Computed values

TASK predicts that oxygen vacancy (V_O) close to the interface between amorphous Y₂O₃ and amorphous SiO₂ (at a depth of 4.3 Å in amorphous Y₂O₃ from interface 1, 3-fold coordinated by Y) (remark: one site in one model; the same calculation in HSE06 missed its lab check) has a (+1/0) charge transition level above the VBM of amorphous Y₂O₃ of 4.08 eV.